Computed values

- Cu3FeCr8Se16 [P-4m2]: DFT-r2SCAN electrons per atom (filled shells, Cu 3d) 9.7, band centre from the Fermi level (filled shells, Cu 3d) -2.13 eV, electrons per atom (filled shells, Fe 3d) 6.2, band centre from the Fermi level (filled shells, Fe 3d) -4.08 eV, electrons per atom (filled shells, Cr 3d) 4.8, band centre from the Fermi level (filled shells, Cr 3d) -2.18 eV
- IrPdZnIn [F-43m]: DFT-r2SCAN electrons per atom (filled shells, Ir 5d) 8.4, band centre from the Fermi level (filled shells, Ir 5d) -2.51 eV, electrons per atom (filled shells, Pd 4d) 9.4, band centre from the Fermi level (filled shells, Pd 4d) -3.46 eV, electrons per atom (filled shells, Zn 3d) 10, band centre from the Fermi level (filled shells, Zn 3d) -7.47 eV
- C16H18N2O3 [P2_1]: r²SCAN+rVV10 electrons per atom (filled shells, C 2p) 2.8, band centre from the valence band top (filled shells, C 2p) -5.32 eV, electrons per atom (filled shells, H 1s) 0.7, band centre from the valence band top (filled shells, H 1s) -6.27 eV, electrons per atom (filled shells, O 2p) 4.6, band centre from the valence band top (filled shells, O 2p) -4.26 eV
- Sc3Ru5Si2 [P4/mbm]: DFT-r2SCAN electrons per atom (filled shells, Sc 3d) 1.8, band centre from the Fermi level (filled shells, Sc 3d) -1.82 eV, electrons per atom (filled shells, Ru 4d) 7.6, band centre from the Fermi level (filled shells, Ru 4d) -2.16 eV, electrons per atom (filled shells, Si 3p) 2.6, band centre from the Fermi level (filled shells, Si 3p) -4.17 eV